RbK3C4O4 in Amm2
functional: SevenNet-0 (machine-learned potential)
remark: doubtful: the cell and its end members may not have kept one structure
mixing enthalpy with respect to I4/mmm KCO and I4/mmm RbCO: 5.000 meV/atom